Computed values

monoclinic Al2O5Si (C2/c); SevenNet-l3i5 (machine-learned potential); energy difference ΔE with respect to the P-1 phase 78.06 meV per atom